Calculated properties

formula & symmetry & functional & result \\
\hline
Nb$_3$Mo$_3$AlSn & R3 & r²SCAN+rVV10 & theoretical density 8.82 g/cm^3; E$_{hull}$ (compound itself excluded from the hull) 32 meV atom⁻¹; E$_{coh}$ 5.91 eV per atom; N(E$_F$) 0.50 per eV per atom \\
Pb2V3O9 & Cc & HSE06, on the structure from r²SCAN+U & ε$_∞$ 4.76 \\
Cd$_3$BeSe$_4$ & P-43m & PBEsol, with HSE06's band energies & acoustic-phonon share of the inverse hole mobility 1/μ$_h$ (nearest 5%) 5 %; hole transport relaxation time τ$_h$ 18 fs; hole mobility along the highest-mobility axis (full matrix elements) 26 cm²/(V s); magnitude of the thermoelectric power α for hole doping of 10¹⁸ cm⁻³ within that model 550 uV/K; valence-band DOS mass m*$_{DOS}$ based on HSE06 band energies 1.99 m0; μ(m*$_{DOS}$/m$_0$)^(3/2) for holes 73 cm²/(V s) \\
Na$_3$GaS$_3$ & P2$_1$/c & DFT-r2SCAN & theoretical density 2.49 g/cm^3; E$_{hull}$ (compound itself excluded from the hull) -2 meV atom⁻¹; E$_{coh}$ 3.36 eV per atom \\